HSE06 run on HoOH (110) [F-43m], 5.5 Å film finished: maximum spin magnetic moment on a single atom = 3.941 μB
PBEsol run on TbSeO3Cl (010) [Pnma], 3.5 Å film finished: maximum spin magnetic moment on a single atom = 5.757 μB
r2SCAN run on Rb4MoS4 [P-43m] finished: maximum spin magnetic moment on a single atom = 1.475 μB
PBEsol run on MgZrNb2O8 [P2], neutral O vacancy (site 3 of 4), 48-atom cell finished: maximum spin magnetic moment on a single atom = 0.312 μB
r2SCAN+D3(BJ) run on MoGaO4 [I41md] finished: maximum spin magnetic moment on a single atom = 0.611 μB
r2SCAN run on YInZnS3 [Cmcm], neutral yttrium-on-zinc antisite defect (Y_Zn), 36-atom cell finished: maximum spin magnetic moment on a single atom = 0.116 μB
r2SCAN+rVV10 run on MoGaO3 [C2/c], (110) surface, 13.4 Å film (remark: not the ground state) finished: maximum spin magnetic moment on a single atom = 1.948 μB
r2SCAN+rVV10 run on Hf2VSnSe8 [P2/m], two-dimensional crystal, 2 layers (remark: not the ground state) finished: maximum spin magnetic moment on a single atom = 1.203 μB